{"formula": "shorted PbZr0.5Ti0.5O3-based FeCAP (P4mm phase, (001) orientation) with V(001) electrodes", "case": "17 cation planes thick, ending in PbO, ordered alloy, bcc V strained to fit the film, single domain, at the interface that the polarization points away from", "xc": "r2SCAN+rVV10", "remark": "not checked against measurements; the electrode is strained by up to 5.3%; an interface reacted", "interplanar distance from the film's interfacial cation layer to the nearest electrode plane [angstrom]": 2.49, "vertical buckling in the electrode's terminating layer at the interface [angstrom]": 0.06, "areal charge density σ of the nearer electrode half from Bader analysis [e/nm²]": 9.23, "avg. Bader charge, outermost film O [e]": -1.35, "largest outward offset of the film's O from its terminal cation layer [angstrom]": 2.17}
{"formula": "MFM capacitor at V = 0 (film: Pca21 Hf0.5Zr0.5O2 (111), both electrodes: Ru (0001))", "case": "6 cation planes thick, ordered alloy, hcp Ru strained to fit the film, abrupt single-domain model, polarization counted from cubic fluorite, with Mo in place of all the outermost cations and 1 O added for each outermost cation at its top interface, polarized toward the top interface, at the interface that the polarization points away from", "xc": "r2SCAN+rVV10", "remark": "not checked against measurements; the film became distorted at an interface", "interplanar distance from the film's interfacial cation layer to the nearest electrode plane [angstrom]": 2.90, "vertical buckling in the electrode's terminating layer at the interface [angstrom]": 0.16, "areal charge density σ of the nearer electrode half from Bader analysis [e/nm²]": 1.51, "avg. Bader charge, outermost film O [e]": -1.24, "largest outward offset of the film's O from its terminal cation layer [angstrom]": 1.00}
{"formula": "shorted PbZr0.5Ti0.5O3-based FeCAP (P4mm phase, (001) orientation) with Pd(001) electrodes", "case": "17 cation planes thick, ending in (Zr,Ti)O2, ordered alloy, fcc Pd strained to fit the film, abrupt single-domain model, at the interface that the polarization points away from", "xc": "r2SCAN+rVV10", "remark": "not checked against measurements", "interplanar distance from the film's interfacial cation layer to the nearest electrode plane [angstrom]": 2.38, "vertical buckling in the electrode's terminating layer at the interface [angstrom]": 0.00, "areal charge density σ of the nearer electrode half from Bader analysis [e/nm²]": 1.52, "avg. Bader charge, outermost film O [e]": -1.16, "largest outward offset of the film's O from its terminal cation layer [angstrom]": 0.30}
{"formula": "short-circuited bottom SrRuO3(001) (SrO-terminated) / tetragonal P4mm PbTiO3(001) / top Au(001) capacitor", "case": "17 cation planes thick, ending in TiO2, cubic perovskite SrRuO3 and fcc Au strained to fit the film, abrupt single-domain model, polarized away from the top interface, reached by spontaneous reversal from the opposite polarity, at the interface that the polarization points toward", "xc": "r2SCAN+rVV10", "remark": "not checked against measurements; the top electrode is strained by up to 5.7%; the film reconstructed here", "interplanar distance from the film's interfacial cation layer to the nearest electrode plane [angstrom]": 1.94, "vertical buckling in the electrode's terminating layer at the interface [angstrom]": 0.26, "areal charge density σ of the nearer electrode half from Bader analysis [e/nm²]": -0.11, "avg. Bader charge, outermost film O [e]": -1.29, "largest outward offset of the film's O from its terminal cation layer [angstrom]": -0.18}